DFT results

Calculations on Mn at an interstitial site in hexagonal NV (space group P-6m2) with PBEsol on r2SCAN geometries (remark: not checked against measurements) yield a heat of solution of Mn from bulk manganese of 7.79 eV. Calculations on Y on Ti's site in TiSi2 (space group Cmcm) with RPBE on r2SCAN geometries (remark: not checked against measurements) yield a defect formation energy of dissolved Y, chemical potentials fixed by bulk Y and bulk Ti of 1.08 eV. Calculations on an Pt atom inserted into amorphous TiB2 (relaxed from the largest voids, mean over sites) with PBEsol on r2SCAN geometries (remark: not checked against measurements; a learned potential made the glass; the glass settled further at some sites; an estimate, as the glass settled further at some sites) yield an insertion energy relative to bulk Pt of -0.67 eV. Calculations on Zn on C's site in W2C (space group P-31m) (the lowest of the inequivalent sites, rich limits set by the pure elements or spontaneous vacancies, ignoring other compounds) with r2SCAN (remark: not checked against measurements) yield a heat of solution of bulk zinc at the W-rich limit of 4.24 eV and a heat of solution of bulk zinc at the C-rich limit of 4.32 eV. Calculations on Cd on Al's site in ScAl (space group Pm-3m) (rich limits set by the pure elements or spontaneous vacancies, ignoring other compounds) with r2SCAN (remark: not checked against measurements) yield a heat of solution of bulk cadmium at the Sc-rich limit of -0.65 eV and a heat of solution of bulk cadmium at the Al-rich limit of 0.33 eV. With RPBE on r2SCAN geometries, we obtain for Be replacing C in hexagonal AlCTa2 (space group P6_3/mmc) (remark: not checked against measurements) a solution energy of Be relative to bulk Be and diamond of 2.32 eV. With rev-vdW-DF2 on r2SCAN+rVV10 geometries, we obtain for one He atom in amorphous phase of SnO2 (at one cell's lowest site, centred 2.34 Å from the nearest atom of the undisturbed glass, closest contact He to O 2.39 Å) (remark: not checked against measurements; a learned potential made the glass) an energy of solution from the gas phase (negative if energetically favourable) of 0.33 eV. Calculations on an Rh atom inserted into amorphous Ta3N5 (charge +3, Fermi level at mid-gap, mean over cells' lowest sites) with r2SCAN+rVV10 on r2SCAN geometries (remark: not checked against measurements; a learned potential made the glass) yield an insertion energy relative to bulk Rh of -0.55 eV and an insertion energy relative to an isolated Rh atom of -6.34 eV. Calculations on Li on Si's site in TiSi (space group Pnma) with r2SCAN (remark: not checked against measurements) yield a defect formation energy of dissolved Li, chemical potentials fixed by bulk Li and bulk Si of 2.19 eV. Calculations on Y replacing Ir in cubic AlIr (space group Pm-3m) with r2SCAN (remark: not checked against measurements; the ideal crystal is unstable in this method; may not be converged with the cell's size) yield a defect formation energy of dissolved Y, chemical potentials fixed by bulk Y and bulk Ir of 3.79 eV. With PBEsol on r2SCAN geometries, we obtain for an extra Ag atom in organosilicate glass (SiCOH) with one methyl group to three Si (charge 0, mean over cells' lowest sites) (remark: not checked against measurements; the glass is a bond-switching model) an insertion energy relative to bulk Ag of 2.91 eV and an insertion energy relative to an isolated Ag atom of -0.18 eV. With r2SCAN, we obtain for I at an interstitial site in orthorhombic IrSi (space group Pnma) (most stable site, I takes a site of Si and pushes that atom out, I next to 6 Ir and 3 Si, host Si displaced off the lattice sites, I taken from HI with release of H2) (remark: not checked against measurements; the lowest interstitial has a host atom off its site, which may take a high barrier to reach; the small cell strains the interstitial, raising its energy) a solution energy without ZPE correction of 5.92 eV and a solution energy E_sol including zero-point energy of 5.95 eV.